First-principles data

Calculations on CdCl2-type cobalt(II) chloride with r2SCAN+rVV10//rev-vdW-DF2 (remark: not checked against measurements; open d shells are described poorly without a U) yield a harmonic ΔG of formation from Co(s) + Cl2(g) at 200 °C and 1 bar Cl2 of -0.853 eV/atom, a harmonic ΔG of formation from Co(s) + Cl2(g) at 300 °C and 1 bar Cl2 of -0.804 eV/atom and a harmonic ΔG of formation from Co(s) + Cl2(g) at 400 °C and 1 bar Cl2 of -0.756 eV/atom.
With transition-state theory on rev-vdW-DF2//r2SCAN+rVV10, we obtain for the reaction Ru(tmm)(CO)3 → RuC7H6O3(CH3)* (in which the surface's Si-C bond parts, with what it took from the surface in brackets; Ru(tmm)(CO)3 = tricarbonyl(trimethylenemethane)ruthenium) on amorphous SiO2 slab bearing 4.1 surface Si-CH3 groups per nm² (10 Pa gas pressure, 1.45 nm² cell) (remark: this method missed its lab check on sticking probabilities; may include the release of crowding strain; one patch of a glass that a learned potential made; the saddle may be that of another motion; the slab may have a lower form; with estimated vibrations) a log10 of net reaction events per site per second at 150 °C, disregarding competing reactions of -33.5, a log10 of net reaction events per site per second at 250 °C, disregarding competing reactions of -26.7, a log10 of net reaction events per site per second at 350 °C, disregarding competing reactions of -22.1 and a log10 of net reaction events per site per second at 450 °C, disregarding competing reactions of -18.7.